Crystal	Space group	Case	Theory	Remark	Result
CuAu-ordered GaAlAs2	P-4m2	Hf on Ga's site, an ordered alloy	DD-RSH-CAM	this method missed its lab check on levels	no-phonon line energy for hole trapping by the defect in charge state 0 1.51 eV; Franck–Condon relaxation energy on hole trapping by the 0 charge state 0.10 eV; PL peak position for radiative hole capture by the 0 charge state 1.41 eV; photoluminescence linewidth at room temperature for recombination of a valence-band hole with the defect in charge state 0 0.17 eV
monoclinic HfO2	P21/c	interstitial K	DD-RSH-CAM	the carriers may be the host's own; a lower state may be missing; this method missed its lab check on levels	no-phonon line energy for hole trapping by the defect in charge state 0 6.04 eV; Franck–Condon relaxation energy on hole trapping by the 0 charge state 0.67 eV; ⟨ħω⟩ (h⁺ capture, initial q = 0) 70 meV; lower bound on the HR factor for hole capture at charge 0 9.5; classical energy barrier for hole capture by multiphonon emission at charge 0 10.87 eV; PL peak position for radiative hole capture by the 0 charge state 5.38 eV
4H-SiC	P63mc	Pt on C's site, on the 2a site with 4 Si neighbours at a mean 1.89 Å	hybrid DFT (HSE06)	a charge may not be stable	no-phonon line energy for hole trapping by the defect in charge state +1 2.04 eV; Franck–Condon relaxation energy on hole trapping by the +1 charge state 0.47 eV; ⟨ħω⟩ (h⁺ capture, initial q = +1) 57 meV; classical energy barrier for hole capture by multiphonon emission at charge +1 1.28 eV; PL peak position for radiative hole capture by the +1 charge state 1.56 eV; photoluminescence linewidth at room temperature for recombination of a valence-band hole with the defect in charge state +1 0.43 eV
ZrO2	Pca21	In on Zr's site	r2SCAN with HSE06 band edges + a polaron self-interaction correction	a charge may not be stable; this method missed its lab check on levels	E$_{ZPL}$ (electron capture, initial charge 0) 4.69 eV; relaxation energy E$_{rel}$ (electron capture, initial charge 0) 1.07 eV; average phonon energy for electron capture in charge state 0 53 meV; lower bound on the HR factor for electron capture at charge 0 20.2; classical activation energy for non-radiative electron capture by a centre of charge 0 3.09 eV; luminescence band width at room temperature for capture of an electron by the defect with charge 0 0.64 eV
tungstia	P2$_{1}$/c	Ru atom occupying a W lattice site (RuW)	hybrid DFT (HSE06)	-	E$_{ZPL}$ (electron capture, initial charge 0) 1.77 eV; relaxation energy E$_{rel}$ (electron capture, initial charge 0) 1.01 eV; average phonon energy for electron capture in charge state 0 90 meV; classical activation energy for non-radiative electron capture by a centre of charge 0 0.14 eV; emission maximum assuming radiative electron capture by a center of charge 0 0.76 eV; luminescence band width at room temperature for capture of an electron by the defect with charge 0 0.73 eV
beta-gallium sesquioxide	C2/m	Pb atom occupying a Ga lattice site (PbGa), 4i site, CN = 6 (O), mean d = 2.00 Å	r2SCAN with HSE06 band edges	a charge may not be stable; this method missed its lab check on levels	no-phonon line energy for hole trapping by the defect in charge state 0 3.32 eV; Franck–Condon relaxation energy on hole trapping by the 0 charge state 1.18 eV; ⟨ħω⟩ (h⁺ capture, initial q = 0) 61 meV; lower bound on the HR factor for hole capture at charge 0 19.3; classical energy barrier for hole capture by multiphonon emission at charge 0 0.97 eV; photoluminescence linewidth at room temperature for recombination of a valence-band hole with the defect in charge state 0 0.70 eV
aluminium antimonide	-	Si at an interstitial site ($\mathrm{Si_{i}}$)	DD-RSH-CAM	a lower state may be missing; a charge may not be stable; this method missed its lab check on levels	no-phonon line energy for hole trapping by the defect in charge state 0 0.98 eV; Franck–Condon relaxation energy on hole trapping by the 0 charge state 0.28 eV; ⟨ħω⟩ (h⁺ capture, initial q = 0) 25 meV; lower bound on the HR factor for hole capture at charge 0 11.4; classical energy barrier for hole capture by multiphonon emission at charge 0 0.44 eV; PL peak position for radiative hole capture by the 0 charge state 0.70 eV
wurtzite AlN	P63mc	interstitial Cl	r2SCAN with HSE06 band edges	a lower state may be missing; not converged with the cell's size	no-phonon line energy for hole trapping by the defect in charge state -1 3.15 eV; Franck–Condon relaxation energy on hole trapping by the -1 charge state 1.00 eV; ⟨ħω⟩ (h⁺ capture, initial q = -1) 70 meV; lower bound on the HR factor for hole capture at charge -1 14.4; classical energy barrier for hole capture by multiphonon emission at charge -1 1.15 eV; photoluminescence linewidth at room temperature for recombination of a valence-band hole with the defect in charge state -1 0.66 eV
1T-hafnium(IV) sulfide	-	Ge atom occupying a Hf lattice site (GeHf)	hybrid DFT (HSE06)	a charge may not be stable	no-phonon line energy for hole trapping by the defect in charge state -1 1.20 eV; Franck–Condon relaxation energy on hole trapping by the -1 charge state 0.41 eV; ⟨ħω⟩ (h⁺ capture, initial q = -1) 35 meV; lower bound on the HR factor for hole capture at charge -1 11.7; classical energy barrier for hole capture by multiphonon emission at charge -1 0.39 eV; PL peak position for radiative hole capture by the -1 charge state 0.79 eV
carbon	Fd$\bar{3}$m	Ru at a substitutional site (RuC)	r2SCAN with HSE06 band edges	-	E$_{ZPL}$ (electron capture, initial charge +1) 4.95 eV; relaxation energy E$_{rel}$ (electron capture, initial charge +1) 0.08 eV; average phonon energy for electron capture in charge state +1 123 meV; lower bound on the HR factor for electron capture at charge +1 0.7; classical activation energy for non-radiative electron capture by a centre of charge +1 71.78 eV; luminescence band width at room temperature for capture of an electron by the defect with charge +1 0.24 eV
GeSi$_{3}$	P$\bar{4}$m2	Sr atom occupying a Ge lattice site (SrGe), chemically ordered alloy	r2SCAN with HSE06 band edges	this method missed its lab check on levels	no-phonon line energy for hole trapping by the defect in charge state -1 0.58 eV; Franck–Condon relaxation energy on hole trapping by the -1 charge state 0.10 eV; ⟨ħω⟩ (h⁺ capture, initial q = -1) 27 meV; lower bound on the HR factor for hole capture at charge -1 3.6; classical energy barrier for hole capture by multiphonon emission at charge -1 0.59 eV; photoluminescence linewidth at room temperature for recombination of a valence-band hole with the defect in charge state -1 0.17 eV
cubic strontium titanium trioxide	Pm$\bar{3}$m	Ta at an interstitial site ($\mathrm{Ta_{i}}$)	DD-RSH-CAM	a lower state may be missing; an unsure finite-size correction; a charge may not be stable; this method missed its lab check on levels	no-phonon line energy for hole trapping by the defect in charge state +4 3.84 eV; Franck–Condon relaxation energy on hole trapping by the +4 charge state 1.30 eV; ⟨ħω⟩ (h⁺ capture, initial q = +4) 83 meV; lower bound on the HR factor for hole capture at charge +4 15.6; classical energy barrier for hole capture by multiphonon emission at charge +4 1.25 eV; PL peak position for radiative hole capture by the +4 charge state 2.55 eV
C-type yttrium sesquioxide	-	Al atom occupying an Y lattice site (AlY), at the 8a Wyckoff position with 6 O nearest neighbours, average distance 2.28 Å	r2SCAN with HSE06 band edges + a polaron self-interaction correction	-	E$_{ZPL}$ (electron capture, initial charge +1) 4.58 eV; relaxation energy E$_{rel}$ (electron capture, initial charge +1) 1.35 eV; average phonon energy for electron capture in charge state +1 57 meV; lower bound on the HR factor for electron capture at charge +1 23.7; classical activation energy for non-radiative electron capture by a centre of charge +1 1.92 eV; luminescence band width at room temperature for capture of an electron by the defect with charge +1 0.73 eV
aluminium arsenide	-	Sn atom occupying an As lattice site (SnAs)	hybrid DFT (HSE06)	not checked against measurements	E$_{ZPL}$ (electron capture, initial charge 0) 1.27 eV; relaxation energy E$_{rel}$ (electron capture, initial charge 0) 0.34 eV; average phonon energy for electron capture in charge state 0 39 meV; lower bound on the HR factor for electron capture at charge 0 8.8; classical activation energy for non-radiative electron capture by a centre of charge 0 0.62 eV; emission maximum assuming radiative electron capture by a center of charge 0 0.92 eV
zircon-type hafnium(IV) silicate	-	Cl at an interstitial site ($\mathrm{Cl_{i}}$)	r2SCAN with HSE06 band edges	a lower state may be missing; a charge may not be stable	E$_{ZPL}$ (electron capture, initial charge 0) 4.58 eV; relaxation energy E$_{rel}$ (electron capture, initial charge 0) 1.82 eV; average phonon energy for electron capture in charge state 0 64 meV; lower bound on the HR factor for electron capture at charge 0 28.7; classical activation energy for non-radiative electron capture by a centre of charge 0 1.04 eV; luminescence band width at room temperature for capture of an electron by the defect with charge 0 0.87 eV
ferroelectric LiNbO3	R3c	Zn on Li's site	DD-RSH-CAM	this method missed its lab check on levels	no-phonon line energy for hole trapping by the defect in charge state 0 5.27 eV; Franck–Condon relaxation energy on hole trapping by the 0 charge state 0.99 eV; ⟨ħω⟩ (h⁺ capture, initial q = 0) 92 meV; lower bound on the HR factor for hole capture at charge 0 10.8; classical energy barrier for hole capture by multiphonon emission at charge 0 4.59 eV; PL peak position for radiative hole capture by the 0 charge state 4.27 eV
c-boron monophosphide	-	Zr atom occupying a B lattice site (ZrB)	r2SCAN with HSE06 band edges	this method missed its lab check on levels	no-phonon line energy for hole trapping by the defect in charge state 0 1.72 eV
rutile (titanium(IV) oxide)	-	Ge atom occupying a Ti lattice site (GeTi)	DD-RSH-CAM	a charge may not be stable	E$_{ZPL}$ (electron capture, initial charge +1) 3.24 eV; relaxation energy E$_{rel}$ (electron capture, initial charge +1) 1.56 eV; average phonon energy for electron capture in charge state +1 59 meV; lower bound on the HR factor for electron capture at charge +1 26.4; classical activation energy for non-radiative electron capture by a centre of charge +1 0.46 eV; emission maximum assuming radiative electron capture by a center of charge +1 1.68 eV
sapphire (aluminum(III) oxide)	-	Li atom occupying an Al lattice site (LiAl)	hybrid DFT (HSE06)	-	E$_{ZPL}$ (electron capture, initial charge -1) 6.66 eV; relaxation energy E$_{rel}$ (electron capture, initial charge -1) 1.40 eV; average phonon energy for electron capture in charge state -1 78 meV; lower bound on the HR factor for electron capture at charge -1 18.0; classical activation energy for non-radiative electron capture by a centre of charge -1 4.92 eV; emission maximum assuming radiative electron capture by a center of charge -1 5.26 eV
2H-molybdenum(IV) selenide	-	Sn atom occupying a Mo lattice site (SnMo)	r2SCAN+rVV10 with HSE06 band edges	-	E$_{ZPL}$ (electron capture, initial charge 0) 0.84 eV; relaxation energy E$_{rel}$ (electron capture, initial charge 0) 0.04 eV; luminescence band width at room temperature for capture of an electron by the defect with charge 0 0.11 eV
HfZrO4	Cmmm	interstitial Cu	r2SCAN with HSE06 band edges	a lower state may be missing	E$_{ZPL}$ (electron capture, initial charge +2) 3.12 eV; relaxation energy E$_{rel}$ (electron capture, initial charge +2) 1.32 eV; average phonon energy for electron capture in charge state +2 56 meV; classical activation energy for non-radiative electron capture by a centre of charge +2 0.62 eV; luminescence band width at room temperature for capture of an electron by the defect with charge +2 0.72 eV
ZnInGaO4	R3m	Fe on Ga's site	hybrid DFT (HSE06)	this method missed its lab check on levels	E$_{ZPL}$ (electron capture, initial charge +1) 2.28 eV; relaxation energy E$_{rel}$ (electron capture, initial charge +1) 1.03 eV; average phonon energy for electron capture in charge state +1 83 meV; lower bound on the HR factor for electron capture at charge +1 12.4; classical activation energy for non-radiative electron capture by a centre of charge +1 0.39 eV; emission maximum assuming radiative electron capture by a center of charge +1 1.26 eV
tetragonal perovskite lead(II) titanate	-	Cu at an interstitial site ($\mathrm{Cu_{i}}$)	r2SCAN with HSE06 band edges	a lower state may be missing	no-phonon line energy for hole trapping by the defect in charge state +1 1.64 eV; Franck–Condon relaxation energy on hole trapping by the +1 charge state 1.09 eV; ⟨ħω⟩ (h⁺ capture, initial q = +1) 41 meV; classical energy barrier for hole capture by multiphonon emission at charge +1 0.07 eV
rutile SnO2	P42/mnm	interstitial Fe	hybrid DFT (HSE06)	a lower state may be missing; this method missed its lab check on levels	E$_{ZPL}$ (electron capture, initial charge +3) 1.44 eV; relaxation energy E$_{rel}$ (electron capture, initial charge +3) 1.04 eV; average phonon energy for electron capture in charge state +3 63 meV; lower bound on the HR factor for electron capture at charge +3 16.5; classical activation energy for non-radiative electron capture by a centre of charge +3 0.04 eV